{"compound": "Fe2Ta4S5Se5", "space_group": "Cm", "system": "no spin", "method": "PBE+D3(BJ)", "calculated band gap [eV]": 0.0}
{"compound": "Mn2OS", "space_group": "P21/m, No. 11", "system": "-2.4% biaxial strain in (100), no Poisson relaxation", "method": "PBEsol", "calculated band gap [eV]": 0.0}